Calculated properties

[HISS] Si dangling bond (backed by two Si and one O) with added OH near the interface of HfO2 on Si(001), at a depth of 0.5 Å in Si, measured from interface 1 between its upper (001) face and HfO2 (remark: one site in one model; the site was built around H, so may be tight; a lower structure may be missing; not checked against measurements): passivation reaction energy (negative if exothermic) exchanging atoms with O2 molecules and H2 molecules (Fermi level at mid-gap of Si) = -5.07 eV, reaction energy ΔE of defect + H2O → passivated defect + 1/2 H2 (Fermi level at Si midgap, negative when exothermic) = -2.31 eV
[r2SCAN] Si (silicon), complex formed by substitutional zinc and the hydrogen interstitial, charge -1, Cs symmetry, local vibrational mode: the highest of 2, mainly a stretch of Si-H: fraction of the mode's kinetic energy localized on the defect's H atom = 0.98, mode KE fraction on one Si (1.50 Å from defect H) = 0.02, vibration angle of the defect's H atom from a ⟨111⟩ direction = 6 °
[r2SCAN+rVV10] 2D MoS2 (one monolayer thick) after swapping 11.5 S atoms per square nanometre for F, reaction S(surface) + 1/2 F2(g) → F(surface) + 1/2 S2(g), A = 1.40 nm² per surface cell (remark: not checked against measurements): mean differential reaction energy over the range from zero to this coverage = -0.59 eV
[PBEsol] polar orthorhombic (Pca21) HfO2 with La on 6.25% of the cation sites and Nb on 6.25% of the cation sites, (001) film at +2% biaxial strain, one quasi-random Hf28La2Nb2O64 cell, single domain, axis 1 the long one and 3 along the polarization as counted from fluorite (remark: not checked against measurements): out-of-plane d33,f of a substrate-clamped film = -7.04 pm/V
[r2SCAN ΔSCF] amorphous In-Ga-Zn-O (In:Ga:Zn = 5:1:6), In atom (with a share of the trapped electrons; neighbours O at 2.17, 2.18, 2.21 and 2.52 Å; nearest metal Zn at 2.73 Å; 3.26 Å from the defect) at interstitial H (charge -1; as a hydroxyl; nearest metals Zn at 2.3 Å, In at 2.6 Å, In at 2.8 Å, Zn at 2.9 Å and In at 2.9 Å) (remark: not checked against measurements; a learned potential made the glass; it may ionize in a larger cell; metals trap two of the electrons, and in HSE06 such forms are almost never as stable as charge +1; without the cell's charged background, about 0.2 eV higher per unit of positive charge): In 3d core-level shift (CLS) from the mean In binding energy in the pristine film = -0.64 eV
[HSE06 on r2SCAN geometries] amorphous In-Ga-Zn-O (In:Ga:Zn = 1:4:1), Zn atom (bonded to 4 O; 2.50 Å from the defect) at an O vacancy holding one H (charge -1; as H on metal; the missing O was bonded to 1 In and 2 Ga; nearest metals Ga at 1.4 Å, In at 1.9 Å, Ga at 2.1 Å, In at 3.4 Å and Ga at 3.5 Å) (remark: such values missed their lab check; a learned potential made the glass; metals trap two of the electrons, and in HSE06 such forms are almost never as stable as charge +1): ⁶⁷Zn NQCC (C_Q) = -27.7 MHz
[r2SCAN] Al_Hf substitutional defect in an Ru(0001)/amorphous HfO2/Ru(0001) metal-insulator-metal stack, site coordinated to 5 O and 3 Ru, 2.6 Å from the electrode's surface plane at interface 1, 10.5×10¹³ cm⁻² (remark: one site in one model; includes another atom's leaving its site): defect-to-electrode electron transfer (Bader charge analysis) = -0.43, nearest-neighbor distance of the Al atom, to O = 1.76 Å, Q_Bader(Al) = 2.57 e
[rev-vdW-DF2] pristine m-HfO2(001), ordered monolayer of the phosphonic acid C8H19O3P (R-PO(OH)2 → RPO3H* + H*, R = octyl, H* on a surface anion) (remark: this kind of calculation missed its lab check; at one density or more, protons moved, so the layer isn't quite the equation's product; at one density or more, includes a rearrangement of the surface): energetically most favourable coverage on a per-molecule basis, of 2.53 and 3.79 = 2.53 molecules/nm²
[r2SCAN+rVV10] Si-doped polar orthorhombic (Pca2_1) Hf0.5Zr0.5O2 with Si on 6.25% of the cation sites and uncompensated vacancies on 3.12% of the O sites, zero stress, one Hf15Zr15Si2O62 special quasirandom structure (SQS) (remark: not checked against measurements; the polar phase is strongly distorted): calculated band-gap energy (counting any defect levels) = 1.58 eV
[r2SCAN+rVV10] clean Co(0001) surface, surface Co atom (bonded to 9 Co, and to C of the adsorbate; level with the adsorbate-free surface's top heavy atom; one of 5 alike) beside reacted Pt(MeCp)Me3 (split into C7H10Pt (on Co) and 2 × CH3 (on Co)), surface concentration Γ = 1.19 nm⁻² (remark: other products may be lower): min. Co-Co bond distance = 2.37 Å, d_max(Co–Co) = 2.53 Å, interatomic distance of the Co-C bond (substrate to adsorbate) = 2.16 Å
[DLPNO-CCSD(T)/CBS//B3LYP-D4 plus ωB97M-V/SMD solvation] aqueous cleavage of the B-O bond of [B(OH)F2-OSiH3]⁻ (a cluster model of borosilicate glass) by HF, 3 more waters included explicitly, 1 mol dm⁻³ etchant, proceeds dissociatively (remark: this method missed its lab check; no saddle was found, so a constrained structure stands in for it): Gibbs free energy of TS2 (B–F bond formation) relative to the separated reactants at 25 °C = 75.2 kJ/mol
[RPBE on rescaled r2SCAN geometries] Ag (elemental silver) [Fm-3m], freestanding (111) thin film (t = 1.9 nm), 8-layer slab at 300 K, current in the [10-1] direction (remark: not checked against measurements): ballistic Landauer conductance per unit width at μ − EF = -0.2 eV = 20.9 G₀/nm, ballistic Landauer conductance per unit width at μ − EF = -0.1 eV = 21.2 G₀/nm, ballistic Landauer conductance per unit width at μ − EF = +0.1 eV = 21.8 G₀/nm, ballistic Landauer conductance per unit width at μ − EF = +0.2 eV = 21.9 G₀/nm
[LC-ωPBE-D3(BJ)/SMD//B3LYP-D4] Si–H oxidation reaction between SiF3-H and H2O2 in water, stepwise oxidation mechanism, 3 additional explicit waters, etchant concentration 1 mol/L (remark: this method missed its lab check): ΔG‡(25 °C, largest rise from reactants or any earlier minimum) = 93.4 kJ/mol, log10 k (Eyring, per bond, k in s⁻¹, 25 °C, 1 M etchant) = -3.6
[r2SCAN+rVV10//rev-vdW-DF2] the reaction Ni(tmeda)Cl2* + SiI3* → Ni(tmeda)Cl* + SiClI3* on Ni/Si-terminated NiSi(111), tmeda: tetramethylethylenediamine (remark: this method puts whole depositions too far uphill): reaction energy for separately adsorbed reactants and products = -0.09 eV
[r2SCAN-D4//ωB97X-D3(BJ)] gaseous OsO3F⁻, singlet, anion of: fluorotrioxoosmium: ΔE_elec(triplet − singlet) = 0.35 eV
[rev-vdW-DF2] the reaction Ta(N(CH3)2)5(NH)* → Ta(N(CH3)2)5* + NH* on N-terminated ε-TaN(10-11) (remark: this method missed its lab check): Ea from the adsorbed reactant = 0.36 eV
[rev-vdW-DF2] the reaction NH3* + F* → NH2* + HF* on Si-terminated tetragonal MoSi2(112) (remark: not checked against measurements): reaction energy for separately adsorbed reactants and products = 1.40 eV
[CCSD(T)//ωB97X-D3(BJ)] gas-phase dissociative electron attachment e⁻ + GaMeCl2 → GaCl2 + CH3⁻ (remark: not checked against measurements): 0 K thermochemical limit for the reaction = 3.21 eV
[a collision-limit estimate on ωB97M(2)//PBE0-D3(BJ)] gas-phase reaction Cu(hfac)(NCMe) → Cu(hfac) + MeCN, NCMe: acetonitrile, hfac: hexafluoroacetylacetonato (remark: not checked against measurements): upper bound on log10(k∞/s⁻¹) at 200 °C = 0.1, upper bound on log10(k∞/s⁻¹) at 300 °C = 3.0, upper bound on log10(k∞/s⁻¹) at 400 °C = 5.0
[scalar-relativistic PBE0] isolated neutral Cu–Ru atom pair, lowest-lying state found, central collision (b = 0), energy in the centre-of-mass frame (remark: not checked against measurements): internuclear separation at closest approach for E = 1000 eV = 0.607 Å, internuclear separation at closest approach for E = 3000 eV = 0.4336 Å
[r2SCAN+rVV10] shorted thin-film capacitor of wurtzite-structured GaN(0001) with N-terminated TiN(111) as top and bottom electrodes, tFE = 8 cation layers, B1-TiN strained to the FE lattice, abrupt monodomain model, layer 1 at the interface P points away from (remark: not checked against measurements; the electrode is strained by up to 6.6%; an electrode reconstructed): DOS at the Fermi level in cation layer 7 = 0.00060 per eV per cation, DOS at the Fermi level in cation layer 8 = 0.0046 per eV per cation
[ωB97M-V/SMD//B3LYP-D4] MoO3 etching by aqueous HF2⁻ plus NH4⁺ (cluster MoO2(OH)-OMoO2OH, Mo-O bond broken), pathway with the new ligand coordinating to the metal first, 3 additional explicit waters, preformed etchant complex at 1 mol/L (remark: this method missed its lab check; includes the metal's uptake of water; the metal may hold too few waters; forms with a further bridge, which can be much lower, were left out): reactant complex (RC) electronic energy relative to infinitely separated reactants = -72.9 kJ/mol, relative electronic energy of TS1 (Mo–F formation and H transfer, separated reactants set to zero) = -59.0 kJ/mol, electronic energy of the uncleaved intermediate with a new non-water group attached to the metal, relative to the sum of the isolated reactant energies = -81.8 kJ/mol, electronic energy of TS2 (Mo–O bond cleavage and 2 H transfers) relative to separated reactants = -49.9 kJ/mol, electronic energy ΔE of the product complex referenced to the free reactants = -59.1 kJ/mol
[LDA] ZrO2 + 9.38 at.% Co (cation basis), orthorhombic Pbca, antipolar, with 4.69% of O sites empty to balance the dopant charge, zero stress, one Zr29Co3O61 special quasirandom structure (SQS) (remark: not checked against measurements; a structure wasn't relaxed in its final electronic state): pseudocubic lattice parameter, shortest axis = 4.991 Å, middle pseudocubic lattice parameter = 5.048 Å, longest pseudocubic axis = 5.154 Å
[HSE06 on r2SCAN+rVV10 geometries] free-standing (001) slab of monoclinic (P21/c) ZrO2 with 6 cation layers, NH substituted for O on both faces, 2 per face per 27 Å² cell (remark: this method missed its lab check; sensitive to the arrangement of H; the k-mesh can miss a band edge): ionization energy from the bulk VBM averaged over both surfaces = 6.54 eV
[transition-state theory on r2SCAN+rVV10] ZnO(10-10) (wurtzite, P6_3mc, bare surface), ligand transfer O* + CCl4 → O-CCl3* + Cl*, which hands Cl to a top Zn atom (originally bonded to 3 O), A = 1.34 nm² per surface cell (remark: not checked against measurements): log10 of the rate per empty site in s⁻¹ for gas-phase reactant at 1 Torr crossing the barrier at 150 °C = 1.4, log10 of the rate per empty site in s⁻¹ for gas-phase reactant at 1 Torr crossing the barrier at 250 °C = 1.5, log10 of the rate per empty site in s⁻¹ for gas-phase reactant at 1 Torr crossing the barrier at 350 °C = 1.7, log10 k (k in s⁻¹) at 150 °C, starting from the adsorbed state = 3.4, log10 k (k in s⁻¹) at 250 °C, starting from the adsorbed state = 5.3, log10 k (k in s⁻¹) at 350 °C, starting from the adsorbed state = 6.5
[CCSD(T)//ωB97X-D3(BJ)] gaseous NiCl2(AsH3), name: (arsine)dichloronickel (remark: not checked against measurements): ionisation energy (vertical) = 9.71 eV, vertical electron affinity = 2.47 eV, adiabatic electron affinity = 2.64 eV, vertical photodetachment energy of the anion = 2.91 eV
[r2SCAN+rVV10] 180° wall between polar domains on the (21-30) plane of wurtzite GaN, kinked IDB*, kink spacing 2½ cells, migrating by kink motion, -1% biaxial strain perpendicular to the polar axis (remark: this method missed its lab check): excess length normal to the domain wall = 5 pm
[r2SCAN+rVV10 on r2SCAN geometries] extra lithium atom in a low-density model of amorphous SiO2, q = +1, cell-to-cell mean (remark: not checked against measurements; the glass is a bond-switching model): ΔE‡ for 10 Å migration from the lowest-energy site = 0.65 eV
[r2SCAN] amorphous In-Ga-Zn-O (In:Ga:Zn = 4:2:3), Zn atom (neighbours O at 1.90, 1.91, 2.07 and 2.42 Å; nearest metal Zn at 2.85 Å; 2.22 Å from the defect) at an O vacancy (charge +1; the missing O was bonded to 1 In, 1 Ga and 2 Zn; nearest metals Ga at 1.9 Å, Zn at 2.2 Å, Zn at 2.2 Å, In at 2.9 Å and Ga at 3.2 Å) (remark: a learned potential made the glass; this form is never the stable one in HSE06): s-projected atomic spin population (PAW sphere) = 0.010 electrons, atomic p spin population (PAW sphere) = 0.019 electrons, l = 2 spin population in the atom's PAW augmentation sphere = 0.009 electrons
[r2SCAN+rVV10] free-standing (111) slab of polar orthorhombic (Pca21) Hf0.5Zr0.5O2 with 5 cation layers, 2 H2O adsorbed per side and 1 H⁺ moved to the negative side from the positive side for every 45 Å², alternately stacked Hf and Zr planes, polar direction parallel to c (remark: not checked against measurements): average bond length of 3-fold coordinated O at the negative polar surface = 2.11 Å, mean QTAIM charge of O coordinated by 3 cations at the negative-polarization surface = -1.32 e, average bond length of 4-fold coordinated O at the negative polar surface = 2.19 Å, mean QTAIM charge of O coordinated by 4 cations at the negative-polarization surface = -1.35 e, d_avg(OH–cation) for 1-coordinate OH at the negative polar surface = 2.10 Å, average Bader charge of OH coordinated to 1 cation on the negatively polarized surface = -0.68 e
[r2SCAN+rVV10] rutile TiO2 with 1 Al for Ti and 1 Sb for Ti in 8 formula units, lowest arrangement found, stress-free, space group Imm2, the ideal rutile cell's axes a ≤ b (remark: not checked against measurements): a-axis lattice constant = 4.575 Å, unit-cell edge length b = 4.575 Å, unit cell parameter c = 2.961 Å, volume per f.u. = 30.98 Å³, largest deviation of α, β or γ from 90° = 0.1 °
[rev-vdW-DF2] loss of one Cl atom from adsorbed SiCl2F2 to the surface, forming SiClF2* and Cl*, on Si-terminated TiSi2 (C54) (111): transition-state Si–Cl bond length for the bond being broken = 2.26 Å, magnitude of the TS imaginary frequency with the slab atoms held fixed = 47 cm⁻¹, transition-state net Bader charge of the adsorbate = -0.41 e, change in forward activation energy on including zero-point energy = -0.03 eV